First-principles data

H-passivated Si(001)-(2×1) with +3.0% biaxial in-plane strain, neutral N atom on Si's site, periodic surface cell, 2.51 nm² by r2SCAN+rVV10 (remark: includes a rearrangement of the surface; the dopant has lost some of that site's bonds) => average N–host bond length for N in the second atomic layer 1.80 Å, average N–host bond length, third atomic layer, between dimer rows 1.85 Å, mean bond length ⟨d(N–host)⟩ for N at a site in the 6th atomic layer 1.85 Å